Computed values

AsLaP [P2₁/c], Ge_{As}, doped with 12.5% germanium by r²SCAN → calculated gap between the highest occupied and lowest unoccupied levels 0.000 eV
La₂MgNi₃Sb₄ [P-4m2], neutral Sbᵢ, supercell of 30 atoms by r²SCAN → density of states N(E) averaged over approximately EF ± 0.4 eV 0.414 states/eV per atom
Y3InO [P63/mmc], neutral O vacancy, 30-atom cell by r²SCAN → density of states N(E) averaged over approximately EF ± 0.4 eV 0.858 states/eV per atom
ZrTiO4 [P2/c], (010) surface, 5.1 Å film by SevenNet-0 (machine-learned potential) → surface energy γ 0.42 J m⁻²
stannite Cu₂Se₄SnZn, Pt_{Sn}, on 1 of 4 sublattice sites by GGA-PBEsol → ΔE_sub 1.49 eV
InPSr [P4/nmm] by optB86b-vdW → density of states N(E) averaged over approximately EF ± 0.4 eV 0.302 states/eV per atom
La3Rh2CuIn3 [P-62m] by HSE → density of states N(E) averaged over approximately EF ± 0.2 eV 0.553 states/eV per atom
AlCl₄Cs(100) [Pnma], 5.8 Å thick layer by HSE → E_vac − E_VBM 8.46 eV